Calculated properties

crystal	symmetry	functional	remark	result
Ag3 Ni2	No. 166	LDA	doubtful	maximum local spin moment 0.232 Bohr magnetons
Al1 In1 O3	No. 148	TASK	-	theoretical bandgap energy 4.30 eV